Simulation summary

Formula; Space group; System; Method; Remark; Result
rock-salt InN; Fm-3m; +1.6% uniaxial strain along [001]; DFT (PBEsol); doubtful; density of states N(E) averaged over approximately E_F ± 0.2 eV 0.026 states/eV per atom
MgZn; Pm3̄m, cubic; -; AM05; -; "density of states N(E) averaged over approximately E_F ± 0.2 eV 0.317 states/eV per atom; mean Fermi speed 12.85 10⁵ m/s"